Computed values

formula & space group & system & functional & d$_{NN}$(C–Se) at q = -1 [Å] & off-centre displacement of the C atom at charge -1 [Å] \\
\hline
ZnMgSe$_{2}$ & P$\bar{4}$m2 & C replacing Mg, chemically ordered alloy & r2SCAN+rVV10 & 1.75 & 2.91 \\